First-principles data

We ran PET-MAD-S 1.6 (machine-learned potential) on SrLaPdIn in F-43m and found that its lowest zone-center optical phonon frequency (negative if imaginary) is 16.94 1/cm. When CaMnCr4Se8 in F-43m (-1% uniaxial strain along [111]) is calculated with r2SCAN meta-GGA (remark: without LO-TO splitting), the highest phonon wavenumber at q = 0 (without LO–TO splitting) is 288 1/cm.